DFT results

Q: What does HSE give for Ca on Hf's site next to interstitial Cu in monoclinic HfO2 in P21/c (charge +2, spin 1/2, about C1 symmetry, nucleus: O with 2 Hf at 2.07 to 2.10 Å, 1 O at 2.30 Å and 1 Ca at 2.37 Å, with the most spin)?
A: The ¹⁷O hyperfine coupling (Axx + Ayy + Azz)/3 is -58.9 MHz, the A_dip(¹⁷O) (A∥ = A_iso + 2A_dip) is -85.3 MHz, the oxygen-17 quadrupole coupling constant (QCC) is -9.41 MHz, the asymmetry parameter of the electric-field-gradient (EFG) tensor is 0.40, the net spin within the atom's Voronoi cell is 0.541 electrons and the site-projected net spin of s character (PAW sphere) is 0.011 electrons.